Calculated properties

HSE06 gives the (11$\bar{2}$0) face of VBaF$_{6}$ in R$\bar{3}$m, No. 166 (3.7 Å slab) a magnetization M of 0.12 Bohr magnetons per atom.
r2SCAN+rVV10 gives SnMgKCsS$_{4}$ in I222, No. 23 a computed VBM–CBM gap of 2.94 eV.
r2SCAN gives the (100) face of TaAsTe in Immm, No. 71 (3.6 Å slab) an average nearest-neighbour interatomic distance of 2.573 angstrom, a slab thickness between the outermost nuclei of 3.116 angstrom and a shortest interatomic contact of 2.525 angstrom.
LMBJ gives FeF$_{2}$ in Pa$\bar{3}$, No. 205 a maximum site-projected spin moment of 3.814 μ_B. In experiments on FeF2 (P42/mnm), the ordered moment is 4 μB (for Fe, 23 K).
OFR2 predicts that Y$_{5}$Si$_{3}$ in P6$_{3}$/mcm, No. 193 has an electronic DOS in a window of about ±0.4 eV centered on the Fermi energy of 0.615 states/eV per atom.
PET-OMat-S (machine-learned potential) predicts that Pt substituting for Ni in HfZrNi2Ge4 in P4mm (1 in 8) has a substitutional energy of -0.05 eV.
r2SCAN gives a neutral B interstitial defect in Sc$_{4}$Si$_{3}$ in I$\bar{4}$3d, No. 220 (Si-rich case, periodic cell with 28 atoms) a defect formation enthalpy ΔH$_{f}$ of 1.01 eV.
HSE06 predicts that a neutral He interstitial defect in WPtSrO$_{6}$ in P312, No. 149 (27-atom host supercell) has a computed largest eigenvalue gap in the neighborhood of the Fermi level of 3.494 eV and a computed gap between the highest occupied and lowest unoccupied levels of 3.494 eV.
r2SCAN+rVV10 predicts that Zn3Mo2O9 in P21/m has a computed largest eigenvalue gap in the neighborhood of the Fermi level of 3.199 eV and a computed gap between the highest occupied and lowest unoccupied levels of 3.199 eV.
r2SCAN predicts that Sr substituting for Cd in CdIn2O4 in I41/amd (1 in 4) has a unit cell dimension a of 6.551 angstrom, a c of 9.280 angstrom, an average distance from the dopant site to its 4 nearest neighbors of 2.328 angstrom and a change in average atomic volume of 2.269 %.
r2SCAN predicts that Au on the Cu site in CuAgSc$_{4}$ in P4/mmm, No. 123 (1 of 4 replaced) (remark: doubtful) has an electronic DOS in a window of about ±0.4 eV centered on the Fermi energy of 0.830 states/eV per atom and a cell spin magnetic moment of 12.39 μ_B.
PBEsol gives the (111) face of L12 Pd$_{3}$Mn (6.7 Å slab) a maximum site-projected spin moment of 4.144 μ_B.
BEEF-vdW gives AgPt$_{3}$ in I4/mmm, No. 139 an electronic DOS in a window of about ±0.4 eV centered on the Fermi energy of 1.148 states/eV per atom.
rVV10 predicts that Al$_{8}$Ni$_{4}$Co$_{3}$Mn in I4/mmm, No. 139 has an electronic DOS in a window of about ±0.4 eV centered on the Fermi energy of 0.523 states/eV per atom, a spin polarisation in the vicinity of the Fermi level of 6.44 %, a Voigt–Reuss–Hill shear modulus of 91.67 GPa, an E$_{Hill}$ of 232.3 GPa, a maximum zone-centre vibrational frequency of the computational cell of 393.9 cm-1 and a maximum site-projected spin moment of 0.400 μ_B.
r2SCAN predicts that the (010) face of Al$_{2}$Mn in Fddd, No. 70 (5.9 Å slab) has a computed VBM–CBM gap of 0.00 eV.
PET-OMat-S (machine-learned potential) predicts that SnCu$_{2}$Au$_{2}$ in P4/mbm, No. 127 has a Voigt–Reuss–Hill shear modulus of 26.21 GPa, an E$_{Hill}$ of 72.74 GPa, an elastic stiffness constant C$_{11}$ of 127.9 GPa, an elastic stiffness constant C$_{12}$ of 95.11 GPa, an elastic stiffness constant C$_{13}$ of 98.90 GPa and an elastic stiffness constant C$_{33}$ of 130.0 GPa.
PBEsol gives the (110) face of Al$_{4}$NiPtRu$_{2}$ in P4/mmm, No. 123 (4.3 Å slab) a surface energy σ of 2.24 J/m2.
PET-OMAD-S (machine-learned potential) predicts that Sn on the Ti site in TiZr$_{5}$N$_{6}$ in P$\bar{3}$m1, No. 164 (1 of 4 replaced) has a substitutional energy of 5.98 eV.
PBEsol+DMFT predicts that Al$_{3}$Ni$_{4}$Co in Cmmm, No. 65 has a computed VBM–CBM gap of 0.00 eV.
PBEsol gives the (001) face of TiCeGe in I4/mmm, No. 139 (7.9 Å slab) an average nearest-neighbour interatomic distance of 2.788 angstrom, a slab thickness between the outermost nuclei of 5.446 angstrom and a shortest interatomic contact of 2.704 angstrom.
PBEsol gives the (010) surface of AgGaTe2 in P21/c (4.1 Å film) an ionization potential of 5.36 eV.
BLYP gives the (11$\bar{2}$0) face of NbTiHfN$_{3}$ in P3m1, No. 156 (7.7 Å slab) (remark: doubtful: it includes the strain energy of another functional's geometry) a surface energy σ of 2.08 J/m2.
r2SCAN+SOC predicts that Zn$_{9}$Pt$_{2}$Y$_{3}$ in C2/m, No. 12 has an electronic DOS in a window of about ±0.4 eV centered on the Fermi energy of 0.434 states/eV per atom.
B1WC gives Lu on the La site in MnLa$_{2}$BaS$_{5}$ in I4/mcm, No. 140 (1 of 8 replaced) (remark: not the ground state) a computed largest eigenvalue gap in the neighborhood of the Fermi level of 1.619 eV, a computed gap between the highest occupied and lowest unoccupied levels of 1.619 eV, a cell spin magnetic moment of 20 μ_B and a maximum site-projected spin moment of 4.172 μ_B.